At the HSE06 level, Al on In's site with added H near the interface of amorphous HfO2 on amorphous In2O3 (0.3 Å into the amorphous In2O3 from interface 1) (remark: one site in one model; shallow levels aren't counted) shows a most stable charge state over the full EF range of the a-In2O3 bandgap of 1 e.